Calculated properties

1. In-Zn-O in the amorphous phase (In:Zn at. ratio 1:1), In atom (with a share of the trapped electrons; neighbours O at 2.12, 2.13, 2.14 and 2.24 Å; nearest metal Zn at 2.66 Å; 3.12 Å from the defect) at interstitial H (charge -1; as a hydroxyl; nearest metals In at 2.5 Å, In at 2.7 Å, In at 2.8 Å, In at 2.8 Å and In at 3.1 Å): r2SCAN meta-GGA (remark: a learned potential made the glass; it may ionize in a larger cell; metals trap two of the electrons, and in HSE06 such forms are almost never as stable as charge +1) increase in s-electron count within the atomic sphere relative to the same atom without the defect 0.09
2. In-Ga-O in the amorphous phase (In:Ga at. ratio 1:2), Ga atom (with a share of the trapped electrons; neighbours O at 1.84, 1.89 and 1.94 Å; nearest metal In at 2.55 Å; 1.39 Å from the defect) at an O vacancy (charge 0; the missing O was bonded to 2 In and 1 Ga; nearest metals Ga at 1.4 Å, In at 2.1 Å, In at 2.5 Å, Ga at 2.9 Å and Ga at 3.3 Å): r2SCAN meta-GGA (remark: a learned potential made the glass) increase in s-electron count within the atomic sphere relative to the same atom without the defect 0.14
3. Ga-Zn-O in the amorphous phase (Ga:Zn at. ratio 1:5), Zn atom (with a share of the trapped electrons; neighbours O at 1.93 and 1.96 Å; H at 2.05 Å; nearest metal Zn at 2.35 Å; 1.82 Å from the defect) at an O vacancy with one H 2.6 Å away (charge -1; as H on metal; the missing O was bonded to 1 Ga and 2 Zn; the metals nearest to the vacant site are Zn at 1.4 Å, Zn at 1.5 Å, Zn at 1.8 Å, Ga at 2.5 Å and Zn at 2.9 Å): r2SCAN meta-GGA (remark: a learned potential made the glass; it may ionize in a larger cell; metals trap two of the electrons, and in HSE06 such forms are almost never as stable as charge +1) increase in s-electron count within the atomic sphere relative to the same atom without the defect 0.12
4. In-Ga-O in the amorphous phase (In:Ga at. ratio 1:1), In atom (with a share of the trapped electrons; neighbours O at 2.14, 2.22, 2.23, 2.25 and 2.42 Å; nearest metal Ga at 2.64 Å; 2.36 Å from the defect) at an O vacancy holding one H (charge -1; as H on metal; the missing O was bonded to 3 In and 1 Ga; nearest metals Ga at 1.5 Å, In at 2.4 Å, In at 2.4 Å, In at 2.5 Å and Ga at 3.6 Å): r2SCAN meta-GGA (remark: a learned potential made the glass; it may ionize in a larger cell; metals trap two of the electrons, and in HSE06 such forms are almost never as stable as charge +1) increase in s-electron count within the atomic sphere relative to the same atom without the defect 0.12
5. Ga-Zn-O in the amorphous phase (Ga:Zn at. ratio 1:1), Ga atom (with a share of the trapped electrons; neighbours O at 1.88 and 1.92 Å; H at 1.69 Å; nearest metal Ga at 2.47 Å; 1.09 Å from the defect) at an O vacancy holding one H (charge -1; as H on metal; the missing O was bonded to 2 Ga and 2 Zn; nearest metals Ga at 1.1 Å, Ga at 1.7 Å, Zn at 2.3 Å, Zn at 2.4 Å and Zn at 3.5 Å): r2SCAN meta-GGA (remark: a learned potential made the glass; metals trap two of the electrons) increase in s-electron count within the atomic sphere relative to the same atom without the defect 0.14
6. In-Ga-O in the amorphous phase (In:Ga at. ratio 1:5), Ga atom (with a share of the trapped electrons; neighbours O at 1.94, 2.00, 2.01 and 2.20 Å; nearest metal Ga at 2.54 Å; 3.38 Å from the defect) at interstitial H (charge -1; as a hydroxyl; nearest metals Ga at 2.4 Å, Ga at 2.5 Å, Ga at 2.5 Å, Ga at 2.7 Å and Ga at 2.8 Å): r2SCAN meta-GGA (remark: a learned potential made the glass; metals trap two of the electrons, and in HSE06 such forms are almost never as stable as charge +1) increase in s-electron count within the atomic sphere relative to the same atom without the defect 0.08